Computed values

Mg$_{10}$La$_3$BaSi$_6$ (space group I4mm) by DFT (r2SCAN) → formation energy -0.37 eV per atom
SnZrHf$_2$S$_8$ (space group C2/m) by r2SCAN+D3(BJ) → formation energy -1.54 eV per atom
Cu5Sn (space group R32) by r2SCAN+SOC → formation energy 0.05 eV per atom
GaFe$_2$Ti$_3$ (space group P4/mmm) by DFT (r2SCAN) → formation energy -0.27 eV per atom